A surface O atom (bonded to Si, and to Hf of the adsorbate; 0.4 Å below the adsorbate-free surface's top heavy atom) beside the adsorbed product of the step O-Hf(C5H5)(NMe2)2* + iPrOH → O-Hf(C5H5)(NMe2)(OiPr)* + HNMe2 (earlier: HfCp(NMe2)3 binds at O-H and loses NMe2 as HNMe2) on α-cristobalite SiO$_2$(101) with 4.9 Q³ silanols/nm² (adsorbate coverage of 0.61 per nm²) was studied in r2SCAN on r2SCAN+rVV10 geometries (remark: the product may have lower forms), where its Bader effective charge of oxygen in the ground state equals -1.48 e and its Bader charge on core-ionised O, counting the hole's positive charge equals -0.84 e.
Diffusion of interstitial Br in cubic diamond (C) (path: the lowest for long-range travel, charge +1) was studied in r2SCAN meta-GGA (remark: this method missed its lab check), where its migration energy E$_m$ at ΔV/V$_0$ = -1.5% (hydrostatic) equals 5.969 eV, its migration energy E$_m$ at ΔV/V$_0$ = +1.5% (hydrostatic) equals 5.951 eV, its lowest migration barrier over all orientations under -2% biaxial strain in the (001) plane equals 6.129 eV, its lowest migration barrier over all orientations under +2% biaxial strain in the (001) plane equals 6.140 eV, its diffusion barrier for the most favourable orientation under uniaxial [110] loading, strain -1% equals 5.897 eV and its diffusion barrier for the most favourable orientation under uniaxial [110] loading, strain +1% equals 5.999 eV.
Within ωB97M-V//ωB97X-D3(BJ), the gas-phase dissociation SiCl3(dmp)⁺ → SiCl3 + dmp⁺ (rearranged) (dmp: 3-dimethylaminopropyl) (remark: not checked against measurements) is found to have a dissociation energy at 0 K of 1.23 eV.
Within PBEsol ΔSCF on r2SCAN+rVV10 geometries, an O atom (bonded to C, and to Hf of the surface; accepting an H bond from O) of intact adsorbed hexafluoroacetylacetone (enol) on a-HfO$_2$ (6.7 OH/nm²) (adsorbate coverage of 0.84 per nm²) (remark: its lab check passed, but had no case like this; one small patch, and a learned potential made the glass; at best metastable, as a reacted form is lower; a bond of the surface opens) is found to have an O 1s BE (vs. E$_{vac}$ of the adsorbate-free surface, one-point calibration to experiment) of 536.65 eV and an O 1s CLS relative to the substrate component of 2.14 eV.
Within RPBE//rev-vdW-DF2, H loss from cyclo[CCCH$_2$CHCHCCHCH]* to the surface, giving cyclo[CCCH$_2$CHCCCHCH]* + H*, on Al/Ir-terminated IrAl(110) (remark: not checked against measurements) is found to have a reaction energy E$_{rxn}$, non-interacting separate adsorbates of -0.13 eV.
An In atom (bonded to 5 O at 2.06 to 2.41 Å) in a-In–Ga–Zn–O with cation ratio In:Ga:Zn = 4:2:3 (no defects, quench #6) was studied in r2SCAN with semicore states (remark: such values missed their lab check, which had only other elements; a learned potential made the glass), where its ¹¹⁵In quadrupolar coupling constant C_Q equals 166 MHz.
the decomposition of surface-bound AlF$_2$ to surface-bound AlF and fluorine adatom on Mo(111) was studied in rev-vdW-DF2, where its Al–F distance in the transition state, breaking bond equals 2.55 Å, its magnitude of the imaginary frequency at the transition state in the rigid-slab approximation equals 102 cm^-1, its net Bader charge of the adsorbate at the transition state equals -0.35 e and its ZPE(TS) − ZPE(reactant state) equals -0.02 eV.
Within r2SCAN with semicore states, an O atom (bonded to 4 In at 2.15 to 2.35 Å) in a-In–Ga–Zn–O with cation ratio In:Ga:Zn = 5:1:3 (no defects, quench #1) (remark: such values missed their lab check; a learned potential made the glass) is found to have a ¹⁷O NMR quadrupolar coupling parameter C_Q of 2.39 MHz.
an O vacancy with added 2 H near the interface of amorphous SiO2 on amorphous InGaZnO4 (model 2) (3.2 Å into the amorphous InGaZnO4 from interface 1) was studied in HSE06 hybrid DFT (remark: one site in one model; one charge is only metastable; the glass itself may hold the carrier; the passivant doesn't stay bonded at the defect; the defect moves or rebonds away from this site; an unsure charge correction; its depth differs with its charge; this method missed its lab check), where its thermodynamic transition level ε(+4/+2) relative to the valence band maximum of amorphous InGaZnO$_4$ equals 2.76 eV.
Within transition-state theory on ωB97M-V//r2SCAN+rVV10, tris(dimethylamino)(methyl)silane adsorbed on amorphous Si$_3$N$_4$ with surface densities of 4.3 NH$_2$ and 4.3 NH per nm² (A = 1.16 nm², P = 10 Pa) (remark: not checked against measurements; one patch of a glass that a learned potential made; the slab has a lower form) is found to have a log10(equilibrium coverage) of the molecularly adsorbed species at 250 °C, as a fraction of sites and with reactions neglected of -6.8.
Within r2SCAN meta-GGA, Ta substituting for Ti in amorphous Ti$_{47}$N$_{33}$O$_{20}$ (arithmetic mean over sites) (remark: a learned potential made the glass) is found to have a q$_{Bader}$(Ta) of 1.86 e, a Bader atomic volume of Ta of 12.1 Å^3, a magnetic moment of Ta of 0.0 μB and a distance from Ta to its nearest neighbor of 2.07 Å.
Within ωB97M(2) with measured sublimation enthalpies, the reaction of RhH(PF$_3$)$_4$(g) with 1/3 CH$_3$CH$_2$I(g) to give Rh(s), 4 PF$_3$(g), 1/6 I2(g) and 2/3 CH$_4$(g) (remark: the same calculation in ωB97M-V missed its lab check) is found to have a reaction enthalpy at 298 K of 1.74 eV.